{"compound": "CHCHC(CC)CHCHCC* + O* → CCHC(CC)CHCHCC* + OH* step on the (0001) surface of Ru", "method": "r2SCAN+rVV10//rev-vdW-DF2", "remark": "not checked against measurements", "reaction energy with each species adsorbed separately [eV]": 0.42}
{"compound": "amorphous Al₂O₃ surface with an OH density of 7.2 nm⁻²", "system": "reaction O-H* + MoCl5 → O-MoCl4* + HCl at a full inhibitor layer of acetic acid (bound by AcOH + OH* → C2H3O2* + H2O; 5.4 per nm²), A = 1.11 nm² per cell", "method": "HSE06-D3(BJ)//r2SCAN+rVV10", "remark": "not checked against measurements; a product has no bond to the surface, and might desorb; a surface atom is drawn up, over an unknown barrier; one patch of a glass that a learned potential made; other bonds change too; the reference layer relaxed to a lower form; the slab has a lower form", "reaction energy to the adsorbed products, relative to the separated reactants [eV]": 0.37, "overall energy change of reaction from isolated reactants to isolated products [eV]": 0.69}
{"compound": "MoO₂Cl(a) → MoO₂(a) + Cl(a) on the Mo(111) facet", "method": "r2SCAN+rVV10//rev-vdW-DF2", "remark": "this method puts whole depositions too far uphill", "reaction energy with each species adsorbed separately [eV]": -0.07}
{"compound": "Si0.5Ge0.5(100)-(2×1), with one F on each dimer atom", "system": "etch step (*Si)2(*SiF)GeF → the surface without it + GeF2(g) (GeF2 leaving, with its neighbour's F), at a site where one Ge atom starts bonded to F at 1.74, Si at 2.40, Si at 2.41, Si at 2.46 Å, 1.22 nm² cell", "method": "r2SCAN+rVV10", "remark": "this method missed its lab check on desorption; for the first to leave a perfect terrace; one random arrangement of the alloy; other bonds change too", "ΔE_rxn (to separated products) [eV]": 4.39}
{"compound": "methylated amorphous SiO₂ as a model for SiOCH, with 2.8 Si–CH₃ nm⁻² and 1.4 OH nm⁻²", "system": "reaction [C2H3O2]* + Ru(C6H6)(chd) → [C2H3O2]Ru(C6H6)* + chd (Ru(C6H6)(chd) = (benzene)(1,3-cyclohexadiene)ruthenium) at a full inhibitor layer of acetic acid (bound by AcOH + OH* → C2H3O2* + H2O; 0.7 per nm²), A = 1.45 nm² per cell", "method": "r2SCAN+rVV10", "remark": "not checked against measurements; one patch of a glass that a learned potential made; the separated products may be too high; the slab may have a lower form", "overall energy change of reaction from isolated reactants to isolated products [eV]": 3.33}
{"compound": "the reaction SiCl2CH2CHCH2* → SiClCH2CHCH2* + Cl* on Si-terminated CoSi2(111)", "method": "RPBE//rev-vdW-DF2", "remark": "not checked against measurements", "reaction energy with each species adsorbed separately [eV]": 0.19}
{"compound": "step IrO(L)* → Ir(L)* + O* on Ir(111) (L = N,N'-dimethylacetamidinate)", "system": "Me-amd: N,N'-dimethylacetamidinate", "method": "RPBE//rev-vdW-DF2", "remark": "this method puts whole depositions too far uphill", "reaction energy with each species adsorbed separately [eV]": -0.17}
{"compound": "the reaction CH3CHC* → CH2CHC* + H* on Si-terminated C54-TiSi2(111)", "method": "optB88-vdW//rev-vdW-DF2", "remark": "not checked against measurements", "reaction energy with each species adsorbed separately [eV]": 0.33}
{"compound": "decomposition of surface-bound CH₂CHCHC to CHCHCHC* and H* on Ru/Si-terminated CsCl-type RuSi (110)", "method": "r2SCAN+rVV10//rev-vdW-DF2", "remark": "not checked against measurements", "reaction energy with each species adsorbed separately [eV]": 0.37}
{"compound": "reaction chain-C6* → CCCC* + C2* on Al-terminated θ-CuAl2(001)", "system": "chain-C6: a chain of bare carbon atoms", "method": "optB88-vdW//rev-vdW-DF2", "remark": "not checked against measurements", "reaction energy with each species adsorbed separately [eV]": 0.20}
{"compound": "CH* + O* → OH* + C* on the Rh(211) surface", "method": "rev-vdW-DF2", "remark": "not checked against measurements", "reaction energy with each species adsorbed separately [eV]": -0.27}
{"compound": "elementary step HCl* + O* → OH* + Cl* on NbSi₂(101̄2) with Si termination", "method": "rev-vdW-DF2", "remark": "not checked against measurements; the surface itself rearranges", "reaction energy with each species adsorbed separately [eV]": -1.01}